Calculated properties

r2SCAN on r2SCAN+rVV10 geometries predicts that a surface Mo atom (bonded to 10 Mo, and to O of the adsorbate; 0.1 Å above the adsorbate-free surface's top heavy atom; one of 2 alike) beside intact adsorbed (3-aminopropyl)triethoxysilane on clean (110) surface of molybdenum (surface coverage 0.65 nm⁻²) has a ground-state Bader charge of Mo of 0.17 e and a Mo Bader charge (core-hole state, incl. hole charge) of -0.27 e.